Calculated properties

- MgBAsO5 (P21/c): r²SCAN electronic permittivity by r2SCAN 3.46